Formula  Symmetry  System  Functional  N(E) within ~0.2 eV of E_F [states/eV per atom]
TiGe2TaO6  Fm-3m  under 4 GPa  optB86b-vdW  0.431
InB3N2P2  Cm  -  r2SCAN+rVV10  0.144